ScNi2In (P63/mmc) was studied in DFT (r2SCAN), where its unscreened plasma energy of free electrons equals 3.87 eV, its least unscreened plasma energy over polarisations equals 3.37 eV, its lowest plasmon equals 13.66 eV, its sunlight absorbed by an opaque piece equals 47 %, its daylight through a 10 nm film equals 29 % and its width of hyperbolic range equals 0.00 eV.
K2UBr6 (No. 162) was studied in r²SCAN+rVV10, where its quadrupole coupling size (Br) equals 61.7 MHz and its highest NQR line (Br) equals 30.9 MHz.